Calculated properties

DFT (r2SCAN) predicts that a Zn atom (bonded to 4 O; 3.23 Å from the defect) at an O vacancy (charge 0; the missing O was bonded to 1 Ga and 2 Zn; nearest metals Ga at 1.5 Å, Zn at 1.5 Å, Zn at 2.2 Å, Zn at 3.2 Å and Zn at 3.6 Å) in amorphous Ga-Zn mixed oxide with a molar Ga-to-Zn ratio of 1:5 (remark: such values missed their lab check; a learned potential made the glass) has a quadrupole coupling C_Q of ⁶⁷Zn of -24.0 MHz and a field-gradient asymmetry η of 0.81.

HSE06 on r2SCAN geometries gives a Zn atom (bonded to 5 O; 3.95 Å from the defect) at an O vacancy holding one H (charge -1; as H on metal; the missing O was bonded to 1 In and 3 Zn; nearest metals Zn at 1.9 Å, Zn at 2.0 Å, Zn at 2.1 Å, In at 2.6 Å and Zn at 3.1 Å) in amorphous In-Zn mixed oxide with a molar In-to-Zn ratio of 1:5 (remark: such values missed their lab check; a learned potential made the glass; metals trap two of the electrons, and in HSE06 such forms are almost never as stable as charge +1) a quadrupole coupling C_Q of ⁶⁷Zn of 19.1 MHz.

DFT (r2SCAN) gives a Zn atom (neighbours O at 1.87, 1.88 and 1.99 Å; nearest metal Zn at 2.84 Å; 2.83 Å from the defect) at an O vacancy (charge +2; the missing O was bonded to 2 Ga and 1 Zn; nearest metals Zn at 2.8 Å, Ga at 2.9 Å, Ga at 3.0 Å, Zn at 3.0 Å and Ga at 3.3 Å) in amorphous Ga-Zn oxide (Ga:Zn = 1:2) (remark: such values missed their lab check; a learned potential made the glass; includes a lasting rearrangement of the glass) a quadrupole coupling C_Q of ⁶⁷Zn of 52.2 MHz and a field-gradient asymmetry η of 0.51.

LAK on r2SCAN geometries gives a Zn atom (bonded to 3 O and 1 H; to 4 O without the defect; 1.58 Å from the defect) at an O vacancy holding one H (charge -1; as H on metal; the missing O was bonded to 4 Zn; nearest metals Zn at 1.6 Å, Zn at 1.8 Å, Zn at 1.8 Å, Zn at 2.3 Å and Zn at 3.1 Å) in In-Ga-Zn oxide (amorphous, 1:3:6 metal atomic ratio) (remark: such values missed their lab check; a learned potential made the glass; metals trap two of the electrons, and in HSE06 such forms are almost never as stable as charge +1; the sign means little, as η is near 1) a quadrupole coupling C_Q of ⁶⁷Zn of 9.8 MHz.

LAK on r2SCAN geometries predicts that a Zn atom (bonded to 4 O; 3.88 Å from the defect) at an O vacancy with one H 3.7 Å away (charge -1; as H on metal; the missing O was bonded to 4 Zn; the metals nearest to the vacant site are Zn at 1.3 Å, Zn at 1.7 Å, Zn at 1.7 Å, Zn at 2.8 Å and In at 3.3 Å) in amorphous In-Zn mixed oxide with a molar In-to-Zn ratio of 1:3 (remark: such values missed their lab check; a learned potential made the glass; it may ionize in a larger cell; metals trap two of the electrons, and in HSE06 such forms are almost never as stable as charge +1; includes a lasting rearrangement of the glass) has a quadrupole coupling C_Q of ⁶⁷Zn of 19.5 MHz.

LAK on r2SCAN geometries predicts that a Zn atom (bonded to 4 O at 1.93 to 2.00 Å) in amorphous Ga-Zn oxide (Ga:Zn = 1:1) (defect-free, quenched sample 8) (remark: such values missed their lab check; a learned potential made the glass) has a quadrupole coupling C_Q of ⁶⁷Zn of 16.9 MHz.